Computed values

Within r2SCAN, against HSE06's band edges, the F_i defect in Ca2Al2Sn2O9 [Pbcn, no. 60] is found to have a deepest defect energy level (above the VBM or below the CBM, whichever is closer) of 2.27 eV and an acceptor ionization energy ΔEA from the valence band edge of 2.57 eV.
Within r2SCAN meta-GGA, double perovskite Ba2MnMoO6 (331) [Fm-3m, no. 225] (remark: may be polar) is found to have a surface energy of 1.02 J m⁻².